Task: estimate the harmonic transition-state theory on rev-vdW-DF2 result for the reaction CuH* + H* → Cu* + H2* on Al/Cu-terminated θ-CuAl2(101) (remark: this method missed its lab check on barriers; the saddle is only one stage's, and another may be higher; DFT didn't follow the whole path).
Answer: base-10 logarithm of the per-site forward rate constant in s⁻¹ at 200 °C and unit coverages 3.1, base-10 logarithm of the per-site forward rate constant in s⁻¹ at 300 °C and unit coverages 5.0, base-10 logarithm of the per-site forward rate constant in s⁻¹ at 400 °C and unit coverages 6.3 and base-10 logarithm of the per-site reverse rate constant in s⁻¹ at 300 °C and unit coverages 4.4

Q: What does r2SCAN+rVV10 give for the band of the skeletal bend at C bonded to three C and N (mixed with the skeletal bend at Mo bonded to three N and O; rock of CH3 bonded to C; one mode per cell) at the reacting site after the step O-H* + Mo(NtBu)2(NMe2)2 → O-Mo(NtBu)2(NMe2)* + HNMe2 on low-cristobalite SiO2(101) (single-silanol coverage: 4.9 nm⁻²) (simulation cell of 1.6 nm²) (remark: the product may have lower forms)?
A: The relative contribution of the named vibration to the band is 44 %.

Q: What does r2SCAN+rVV10 on rescaled rev-vdW-DF2 geometries give for As in place of one Ti atom 4.2 Å below the Si-terminated C49-TiSi2(021) surface (axes a < c < b) (remark: the same calculation in rev-vdW-DF2 missed its lab check on pure metals; the real surface would probably be partly covered by its own adatoms; reference state: metastable, as a structure with a displaced host atom lies lower)?
A: The segregation energy relative to the equivalent site 4.5 Å below the surface (negative if this site is favored) is 0.27 eV.

Task: estimate the r²SCAN result for an O atom (bonded to 3 In and 1 Zn; 3.85 Å from the defect) at an O vacancy with one H 3.1 Å away (charge -1; as H on metal; the missing O was bonded to 4 In; the metals nearest to the vacant site are In at 1.7 Å, In at 1.9 Å, In at 2.2 Å, In at 3.1 Å and In at 3.7 Å) in amorphous In-Ga-Zn oxide (In:Ga:Zn = 10:1:1) (remark: such values missed their lab check; a learned potential made the glass; it may ionize in a larger cell; metals trap two of the electrons, and in HSE06 such forms are almost never as stable as charge +1).
Answer: ¹⁷O QCC (C_Q) -2.87 MHz and quadrupolar asymmetry parameter ηQ 0.06

Q: What does HSE give for the F–S complex (F_{i}–S_{Si}) in c-Si (charge 0, spin 1/2, about Cs symmetry, nucleus: Si with 1 S at 2.31 Å and 3 Si at 2.33 to 2.36 Å, 3.96 Å from the atom with the most spin) (remark: probably depends on the cell's size; sensitive to the k-mesh; the isotropic part lacks core polarization)?
A: The isotropic part of the ²⁹Si hyperfine tensor is -7.23 MHz and the anisotropic ²⁹Si hyperfine constant b (A∥ = a + 2b) is -5.57 MHz.

Q: What does ωB97M-V//ωB97X-D3(BJ) give for the gas-phase dissociative electron attachment e⁻ + ScCl2(NMe2) → ScCl(NMe2) + Cl⁻ (remark: not checked against measurements)?
A: The 0 K thermochemical limit for the reaction is 1.80 eV.

Q: What does DD-PBE0 on HSE06 geometries give for W on Hf's site next to a vacancy of O in monoclinic HfO2 (space group P21/c) (charge +1, spin 1/2, on the O site with 4 Hf at a mean 2.20 Å, about C1 symmetry, nucleus: Hf with 7 O at 2.04 to 2.23 Å, 3.38 Å from the atom with the most spin) (remark: hardly checked against measurements for such a metal; the isotropic part lacks core polarization)?
A: The ¹⁷⁷Hf isotropic hyperfine parameter a_iso is 23.9 MHz and the ¹⁷⁷Hf anisotropic hyperfine parameter b (A∥ = a + 2b) is 0.65 MHz.

Task: estimate the RPBE on r2SCAN+rVV10 geometries result for a shorted capacitor of wurtzite ZnO (0001) between CoAl(110) electrodes (8 cation planes thick, CsCl-type CoAl strained to fit the film, single domain) (remark: the same calculation in HSE06 missed its lab check; an interface reacted; carriers spilled into the film in r2SCAN+rVV10, so barriers and fields reflect a pinned band edge, not the interface).
Answer: electron SBH at the interface on the tail side of the polarization vector -0.99 eV, electron injection barrier at the electrode to which the polarization points 0.08 eV, hole Schottky barrier height with polarization pointing away from the interface 1.90 eV and p-type Schottky barrier with polarisation pointing towards the interface 0.82 eV

Q: What does PBEsol + Landauer transport give for Sn on the Ni site at the Σ3 (111)[1-10] symmetric tilt grain boundary of CsCl-type NiAl (solute coverage 7.04 atoms/nm²) (remark: the same calculation in r2SCAN missed its lab check on pure metals' clean boundaries; the solute changed the boundary's structure; may not be converged)?
A: The change in specific resistance relative to the clean grain boundary is 0.422 fΩ m², the ASR (area-specific resistance) is 1.10 fΩ m², the average probability of electron reflection is 54.4 % and the ballistic Landauer conductance per unit area is 0.4942 ×10¹⁵ S/m².

Q: What does DD-RSH-CAM give for Be on Zr's site in Pb2ZrTiO6 (space group R3m)?
A: The transition level ε(0/2-) measured from the VBM is 0.84 eV and the transition level ε(0/2-) measured down from the CBM is 3.58 eV.

Task: estimate the HSE06 on r2SCAN geometries result for a Zn atom (bonded to 4 O; 3.54 Å from the defect) at interstitial H (charge -1; as a hydroxyl; nearest metals Zn at 2.5 Å, Zn at 2.5 Å, In at 2.6 Å, In at 2.9 Å and In at 3.1 Å) in a-InZnO (In:Zn = 1:1) (remark: such values missed their lab check; a learned potential made the glass; it may ionize in a larger cell; metals trap two of the electrons, and in HSE06 such forms are almost never as stable as charge +1; includes a lasting rearrangement of the glass).
Answer: C_Q(⁶⁷Zn) 26.6 MHz

Task: estimate the r2SCAN+rVV10 result for a chlorine adatom on osmium (0001) (remark: not checked against measurements).
Answer: Eb of the adatom relative to the free atom (negative = bound) -3.813 eV

Task: estimate the DD-PBE0 on HSE06 geometries result for Fe at the Al position (Fe_{Al}) in wurtzite AlN (charge 0, spin 5/2, about C3v symmetry, nucleus: N with 3 Al at 1.88 Å and 1 Fe at 1.97 Å, 1.97 Å from the atom with the most spin).
Answer: isotropic ¹⁴N hfcc 4.08 MHz, ¹⁴N dipolar HFCC A_dip (A∥ = A_iso + 2A_dip) 0.92 MHz, quadrupolar coupling constant CQ for nitrogen-14 0.28 MHz and N↑ − N↓ in the atom's Voronoi cell 0.172 electrons

Q: What does HSE give for Rh at the Ga position (Rh_{Ga}) in 3C-GaP (net spin moment: 1 μB for charge +1, 0 μB for charge 0) (remark: the spin is unsure; a lower electronic state was found; such values missed their lab check)?
A: The FWHM at 0 K of the luminescence from hole capture by a centre of charge 0 is 0.15 eV.

Task: estimate the r²SCAN result for interstitial F in Nb2N (space group P-31m) (another low site, F next to 6 Nb and 8 N, 2.18 Å from the nearest ideal Nb site).
Answer: shortest F-Nb interatomic distance 2.37 angstrom and shortest F-N interatomic distance 2.56 angstrom

Q: What does optB88-vdW//rev-vdW-DF2 give for the reaction H2* + I* → HI* + H* on Si-terminated ZrSi2(021) (axes c < a < b) (remark: not checked against measurements)?
A: The ΔE_rxn (species adsorbed separately) is 0.97 eV.

Task: estimate the harmonic transition-state theory on rev-vdW-DF2 result for the reaction Ir(CH2CHCH2)(CO)3* → Ir(CH2CHCH)(CO)3* + H* on Ir(211) precovered with 7.7 NH per nm² (1.82 nm² cell) (remark: this method missed its lab check on clean surfaces' barriers; the barrier may be far too high, as the path may not begin at the reactant's lowest pose; the barrier may be far too high, as the top wasn't joined to the reactant; no saddle, as the path falls straight to the products; may be too fast, as any rise to the separated fragments isn't counted; further bonds break past the saddle).
Answer: log10(sr) at 300 °C, with sr the reactive sticking coefficient without blocking by the layer 0.0

Q: What does optB88-vdW on rev-vdW-DF2 geometries give for an ordered monolayer of the carboxylic acid C12H24O3 (R-COOH → RCOO* + H*, R = 11-hydroxyundecyl, H* on a surface anion) on bare rutile SnO2(110) (molecular coverage 2.33 nm⁻², 1 per periodic cell) (remark: this kind of calculation missed its lab check; sensitive to the slab's thickness; such changes were mostly too negative)?
A: The coating-induced vacuum level shift without band bending is -1.78 eV.

Task: estimate the DD-PBE0 on HSE06 geometries result for the Mn–Mg complex (Mn_{Ga}–Mg_{Ga}) in α-GaN (charge 0, spin 3/2, about Cs symmetry, nucleus: Mg with 4 N at 2.02 to 2.12 Å, part of the defect, 3.18 Å from the atom with the most spin) (remark: the isotropic part lacks core polarization).
Answer: A_iso(²⁵Mg) -0.75 MHz and b(²⁵Mg) = (A∥ − a)/2 -0.14 MHz

Q: What does HSE06 + one-dimensional multiphonon theory give for the vacancy–N complex (V_{In}–N_{O}) in c-In2O3 (In site with 6 O ligands, mean bond length 2.19 Å, net spin moment 0 μB when the charge is +2 and 1 μB when it is +1) (remark: it has rearranged away from the named sites; one charge is never the lowest (negative U); from an extrapolated curve; other routes probably dominate; such values missed their lab check badly, and real capture can be far faster)?
A: The direct NMP electron capture cross section, 300 K, charge state +2 is 7.8e-19 cm², the direct NMP electron capture cross section, 150 K, charge state +2 is 1.5e-21 cm², the direct NMP electron capture cross section, 450 K, charge state +2 is 1e-17 cm², the electron capture coefficient Cn at 300 K by direct multiphonon capture, initial charge state +2 is 1.9e-11 cm³/s and the Eσ for electron capture near 300 K, initial charge state q = +2 is 0.20 eV.

Q: What does DD-r2SCAN give for the La–La complex (La_{Al}–La_{Al}) in α-Al2O3 (lowest-energy structure taken separately for each charge) (remark: the supercell may bias an open shell's anisotropy; not checked against measurements)?
A: The lowest principal elastic dipole moment at charge +1 and EF = Ev (positive sign: defect expands the lattice) is 47.1 eV, the elastic dipole tensor, middle principal component, q = +1, EF at VBM, positive if the defect expands the lattice is 64.1 eV and the maximum eigenvalue of the elastic dipole tensor Pij for q = +1 and EF = E_VBM (positive = expansive) is 73.4 eV.

Q: What does HSE06 on r2SCAN geometries give for an O atom (neighbours Ga at 1.86 Å (which has 4 O), Zn at 1.92 Å (4 O), In at 2.15 Å (5 O); 2.91 Å from the defect) at an O vacancy (charge 0; the missing O was bonded to 3 In; nearest metals In at 1.7 Å, In at 2.0 Å, In at 2.3 Å, Ga at 3.0 Å and Ga at 3.5 Å) in amorphous multicomponent oxide with In, Ga and Zn cations in a mole ratio of 3:2:1 (remark: such values missed their lab check; a learned potential made the glass)?
A: The ¹⁷O QCC (C_Q) is 5.33 MHz and the quadrupolar asymmetry parameter ηQ is 0.31.

Task: estimate the r2SCAN-D4/SMD//B3LYP-D4 result for Si-H bond cleavage in Si(OH)-H on the edge of a 10-atom silicon cage cluster, H-capped as on a (100) surface, by aqueous NH2O⁻ (microsolvated by 3 extra waters, 1 mol/L etchant, associative route) (remark: this method missed its lab check).
Answer: complexation free energy at 25 °C (reactant complex minus separated reactants) -24.7 kJ mol⁻¹, Gibbs energy of activation for TS1 measured from the separated reactants (Si-O formation and H transfer, 25 °C) 13.5 kJ mol⁻¹, G(adduct intermediate) − G(separated reactants) at 25 °C -13.0 kJ mol⁻¹, Gibbs free energy of TS2 (Si–H cleavage and 2 H transfers) relative to the separated reactants at 25 °C 23.0 kJ mol⁻¹ and free energy of the product complex with respect to the isolated reactants at 25 °C -96.5 kJ mol⁻¹

Q: What does r2SCAN-D4/SMD//B3LYP-D4 give for aqueous H3PO4 etching of the Hf–O bond of Hf(OH)3-OY(OH)2(H2O) (cluster model of doped/mixed HfO2) (3 additional explicit water molecules, 1 M etchant, pathway in which the metal first binds the incoming group) (remark: this method missed its lab check; the metal has fewer neighbors than in many solids, so may react far more easily than its film; the metal may hold too few waters; ωB97M-V's barriers on metals are below measured ones; forms with a further bridge, which can be much lower, were left out)?
A: The activation free energy at 25 °C (largest rise from the reactants or any earlier minimum, on or off the pathway) is 48.0 kJ mol⁻¹ and the lg(k/s⁻¹) per bond from Eyring theory at 25 °C and c(etchant) = 1 mol/L is 4.4.